Within vdW-DF-cx, MgAlSiN3 [P21] is found to have an electron effective mass of 0.35 m_e.
K2YBiTe4 [P2/m] was studied in mBJ (remark: doubtful), where its electron effective mass equals 0.33 m_e.
In₂Al₂As₃Sb [R3m] was studied in HISS, where its electron effective mass equals 0.09 m_e.
Within LDA, LaScO₂Te [I4mm] is found to have an electron effective mass of 1.42 m_e.
Cu₃PSSe₃ [Cm] was studied in HSE06 (remark: doubtful), where its electron effective mass equals 0.43 m_e.
Ca₄As₂BrI [R3̄m] was studied in PBEsol, where its electron effective mass equals 0.42 m_e.
Within rev-vdW-DF2, YLuAt₆ [Amm2] is found to have an electron effective mass of 0.60 m_e.
Be2Ge2P3Sb [C2] was studied in WC, where its electron effective mass equals 0.32 m_e.
BaSr₅Si₂O₁₀ [Fmm2] was studied in r2SCAN+D3(BJ), where its electron effective mass equals 0.45 m_e.
K2NaOBr [P4/mmm] was studied in GAM, where its electron effective mass equals 0.35 m_e.
Within r²SCAN, Cs2HfBr4I2 [I4/mmm] (remark: doubtful) is found to have an electron effective mass of 1.42 m_e.
Cd₂AsBr [I4̄2d] was studied in HISS, where its electron effective mass equals 0.14 m_e.